{"formula": "NaAlGe", "sg": "P4/nmm", "case": "r²SCAN geometry", "xc": "r2SCAN+SOC + Boltzmann transport with a constant mean free path", "remark": "the same calculation in r2SCAN missed its lab check; so anisotropic that a polycrystal's value can lie far from the mean", "Hall carrier density at 295 K from the absolute value of the average Hall coefficient [×10²² cm⁻³]": 0.0355, "ratio of Hall mobility to mean free path (in nm) at 295 K [cm² V⁻¹ s⁻¹]": 16.0}
{"formula": "SiH on the (110) surface of molybdenum precovered with 6.2 bromine atoms per nm²", "case": "A = 1.12 nm²", "xc": "RPBE//rev-vdW-DF2", "remark": "the same calculation in rev-vdW-DF2 missed its lab check on clean surfaces", "formation energy referenced to gas-phase SiH₄ and H₂ [eV]": -0.58, "E_ads − E_ads(clean surface), positive if weaker [eV]": 0.62}
{"formula": "bare TiN(100) slab", "case": "tricarbonyl(2,3-dimethylbutadiene)ruthenium adsorbed, supercell area of 1.16 nm²", "xc": "RPBE//r2SCAN+rVV10", "remark": "not checked against measurements", "molecular adsorption energy (negative if bound) [eV]": 0.66}
{"formula": "gas-phase reaction W(NMe2)6 → W(NMe2)5 + NMe2", "xc": "PBE0-D3(BJ)", "interatomic distance from tungsten to the nitrogen atom of the leaving ligand in the reactant [Å]": 2.021, "Σ(Wiberg-Mayer bond orders) to the leaving ligand": 0.86, "relaxed force constant of the bond that breaks [N/m]": 288, "net Bader charge on the leaving group in the reactant [e]": -0.46, "non-ZPE-corrected dissociation energy to fragments in their unrelaxed geometries [kJ/mol]": 325}
{"formula": "α-cristobalite SiO2(101) with 4.9 single silanols per nm²", "case": "Cl atom (in Cl2MoO; bonded to Mo) of the adsorbed product of the step O-MoOCl3* + H → O-MoOCl2* + HCl (earlier: MoOCl4 binds at O-H and loses Cl as HCl), coverage 0.61 per nm²", "xc": "r2SCAN on r2SCAN+rVV10 geometries", "remark": "the product may have lower forms", "Bader charge on Cl in the ground state [e]": -0.50, "Bader charge of Cl with the core hole (hole charge included) [e]": 0.12, "ΔN_Bader of the adsorbate (core-hole state minus ground state, overestimates charge transfer)": 0.19}
{"formula": "indium zinc oxide (amorphous, 1 In per 3 Zn)", "case": "Zn atom (bonded to 4 O; 2.62 Å from the defect) at interstitial H (charge +1; as a hydroxyl; nearest metals Zn at 2.3 Å, Zn at 2.4 Å, Zn at 2.5 Å, Zn at 2.6 Å and Zn at 2.7 Å)", "xc": "DFT-r2SCAN", "remark": "such values missed their lab check; a learned potential made the glass", "nuclear quadrupole coupling constant C_Q of ⁶⁷Zn [MHz]": 17.2, "EFG asymmetry parameter η": 0.48}
{"formula": "clean (111) surface of aluminum", "case": "C atom (bonded to H and 2 C) of intact adsorbed acetylacetone (enol), areal coverage of 0.91 per square nanometer", "xc": "r2SCAN+rVV10", "r(C-H) [Å]": 1.08, "minimum bond distance r_min(C–C) [Å]": 1.35, "longest C–C bond length [Å]": 1.48, "z − z(top heavy atom of the adsorbate-free surface) [Å]": 3.1}
{"formula": "silicon carbide", "sg": "P6₃mc", "case": "intrinsic I_2 fault on the (0001) plane", "xc": "HSE06 on r2SCAN geometries", "−eΔφ across the fault, going toward the cation face (φ = electrostatic potential) [eV]": -0.255}
{"formula": "dissociation of GaCl(PH₃) into Ga(PH₃) and Cl in the gas phase", "xc": "CCSD(T)//ωB97X-D3(BJ)", "remark": "not checked against measurements", "D_0 [eV]": 4.67}
{"formula": "ScBe₅", "sg": "P6/mmm", "case": "r²SCAN geometry", "xc": "LAK", "ρ₀λ product along a (constant mean free path approximation) [×10⁻¹⁶ Ω m²]": 11.9, "ρ₀λ product along c (constant mean free path approximation) [×10⁻¹⁶ Ω m²]": 11.6, "constant-mean-free-path ρλ (harmonic mean over the three principal axes) [×10⁻¹⁶ Ω m²]": 11.8}
{"formula": "bulk solid phase of HfF₄", "sg": "C2/c", "case": "etch reaction HfF4(s) + 2 CH4(g) → HfF2(CH3)2(g) + 2 HF(g)", "xc": "rev-vdW-DF2//r2SCAN+rVV10", "remark": "only r2SCAN+rVV10 has a lab check's verdict", "overall ΔE per removed atom [eV]": 6.55}
{"formula": "orthorhombic dimolybdenum carbide", "case": "at the r2SCAN equilibrium geometry, lattice constants ordered a < c < b", "xc": "PBEsol + Boltzmann transport with a constant relaxation time", "remark": "the same calculation in r2SCAN missed its lab check on Hall coefficients for a constant mean free path", "ordinary Hall coefficient for B ∥ a and ω_cτ ≪ 1 at 295 K (R_H < 0 for electrons) [×10⁻¹⁰ m³/C]": -3.40, "ordinary low-field Hall coefficient R_H for B ∥ b at 295 K (negative for electrons) [×10⁻¹⁰ m³/C]": -0.004, "low-field ordinary R_H (295 K, H ∥ c) [×10⁻¹⁰ m³/C]": -2.67, "direction-averaged initial slope dρ_H/dB of the ordinary Hall resistivity at 295 K (negative if electron-like) [×10⁻¹⁰ m³/C]": -2.02}